formula  symmetry  system  functional  result
VMo6  R-3m  -  r²SCAN  atomic volume 15 Å^3/atom
Hf2TaCN2  I4mm  -  PET-OMat-S (machine-learned potential)  ΔHf -1.3 eV/atom
LaClBrI  R3m  -  rVV10  ΔHf -2.2 eV/atom
ZnHgTi2O6 (zinc mercury titanium oxide)  R3  uniaxially strained by -1.2% along [0001]  PBEsol+DMFT  calculated band gap 3.6 eV
BeCu2SnSe2S2  C2  -  GGA-PBEsol  B0 77 GPa
Cd-Zn-Al compound Cd4Zn2Al  I4/mmm  same cell size and shape as Au4Zn2Al  GGA-PBEsol  calculated band gap 0.0 eV
KZnP (potassium zinc phosphide)  P63/mmc  -  LDA  ΔHf -0.5 eV/atom
Y2Si3 (yttrium silicide)  Fdd2  same cell size and shape as Sc2Si3  r²SCAN  bulk resistivity at room temperature 30 uOhm cm